Simulation summary

| crystal | space group | system | experimental value | theory | remark | result |
|---|---|---|---|---|---|---|
| O9V2Zn4 | No. 4 | - | - | r2SCAN meta-GGA | - | calculated band gap 2.72 eV |
| CdGeIn2Sb4 | No. 121 | - | - | HSE06+D3 | - | calculated least direct gap 0.46 eV; calculated band gap with spin-orbit coupling 0.24 eV; density 5.91 g/cm³; energy above competing phases 49 meV/atom |
| GeSi2Se6 | C2/c | (11-1) surface | - | r2SCAN+rVV10 | - | surface energy 0.40 J/m² |
| (001) scheelite-type BaO4W surface | No. 88 | - | - | r2SCAN+rVV10 | - | surface energy 0.57 J/m² |
| HgSnSbP | Cc | - | - | r2SCAN+rVV10 | - | formation energy 0.03 eV per atom |
| (10-1) Ag16O48Ta15Tc surface | No. 1 | - | - | r2SCAN meta-GGA | - | surface energy 1.19 J/m² |
| ordered SrHf0.875Zr0.125N2 | No. 12 | - | - | r2SCANh | - | calculated band gap 1.18 eV |
| Cu2MgSnSe4 | I-4 | - | - | a search for surface states (r2SCAN) | a learned potential puts a cut that couldn't be used 0.07 J/m² lower | calculated part of the gap that surface states fill 0.27 eV |
| La2S3 | Pnma | (013) surface | - | r2SCAN meta-GGA | - | surface energy 0.64 J/m² |
| (11-20) AuPSi surface | No. 160 | - | - | r2SCAN+rVV10 | - | semilocal electron affinity 4.91 eV; semilocal ionisation energy 5.97 eV |
| Mn2SiO4 | Pnma | - | formation enthalpy = -1678.5 kJ/mol (tephroite, 298 K) | r2SCANh | - | formation energy -2.52 eV per atom |
| AlLiTe2 | No. 122 | - | - | r2SCAN+rVV10 | - | volume 29.8 Å³ per atom |
| Bi10Ca2O17 | No. 1 | - | - | HSE06 hybrid DFT | - | calculated least direct gap 3.51 eV |
| Heusler Co2GeTi | - | double counting: fixed, kelvin: 600, wavelength: 633 | - | r2SCAN+DMFT at 600 K with a fixed double counting, paramagnetic, from the conductivity under 0.5 eV | - | plasma energy of the conductivity under 0.5 eV by DMFT 3.07 eV |
| ScGe2 | Cmcm | compare: mixture | - | GGA-PBEsol | - | volume in PBEsol 17.78 Å³ per atom; formation energy in PBEsol -0.658 eV per atom |
| FeMg23Te32Zn8 | No. 111 | - | - | r2SCAN+rVV10 | the magnetic order is undecided | largest atomic moment 3.41 μB; magnetisation 0.02 T; lead of parallel spins over the best other order 0.0 meV per magnetic atom |
| AlSn15O32 | Fmmm | (011) surface | - | GGA-PBEsol | - | surface energy 1.27 J/m² |
| Br2F2Sn | No. 15 | - | - | r2SCAN+rVV10 | - | net magnetic moment 0.00 μB per atom |
| (20-1) CuGa5Se8 surface | No. 5 | - | - | r2SCAN+rVV10 | - | surface energy 0.55 J/m² |
| La2MgO2Se2 | No. 115 | - | - | r2SCAN meta-GGA | - | formation energy -2.85 eV per atom |
| F4Te | No. 19 | - | - | r2SCAN meta-GGA | - | calculated least direct gap 4.95 eV; calculated band gap with spin-orbit coupling 4.61 eV |
| Dy2Fe14Al3 | R-3m | - | - | r2SCAN meta-GGA | - | formation energy -0.06 eV per atom |
| (10-1) CdMg5O6 surface | No. 12 | - | - | r2SCAN meta-GGA | - | semilocal electron affinity 1.22 eV; semilocal ionisation energy 4.92 eV |
| Bi2IrO6 | No. 136 | - | - | r2SCAN meta-GGA | - | volume 14.1 Å³ per atom |